Simulation summary

With DFT-PBE, we obtain for HfVRhAl (F-43m, No. 216) an enthalpy of formation of -0.56 eV atom⁻¹.